crystal	space group	case	theory	remark	result
TaNb2W4Al	P4/mmm, No. 123	+1.2% biaxial strain parallel to (110)	GGA-PBE	-	density of states within about 0.2 eV of the Fermi level 0.899 states/eV per atom; energy relative to the unstrained cell 4.325 meV/atom; mean in-plane stress, positive in tension 3.389 GPa
Cs2RhCl3I3	R3m, No. 160	-	GGA-PBEsol	doubtful: the smearing may have much effect on the result	spin polarisation near the Fermi level -59.00 %; largest spin moment on one atom 0.412 μB
Ni3Ag3Sn2	Pmm2	-0.8% uniaxial strain along [001]	MACE-MPA-0 (machine-learned potential)	-	volume 16.1 Å³/atom
GeCO4	Cc, No. 9	-	RPBE	doubtful	hole mass (harmonic mean over directions) 6.258 m_e
TiSi2O6	C2, No. 5	at 2.5 GPa	rigid-ion Morse (force field)	-	volume 13.3 Å³/atom
ordered GaP0.8As0.2	R3m, No. 160	-	GGA-PBEsol	-	hole mass (harmonic mean over directions) 0.194 m_e; shear modulus (Hill average) 50.96 GPa; Young's modulus (Hill average) 126.5 GPa; elastic constant C11 158.2 GPa; elastic constant C12 48.09 GPa
ZrSnSe4	P2/m, No. 10	-	PBE+D3(BJ)	without LO-TO splitting	top optical phonon 243 cm-1
LuHgAlC2	P-4m2, No. 115	-	PET-OMAD-S (machine-learned potential)	-	energy of formation 0.62 eV/atom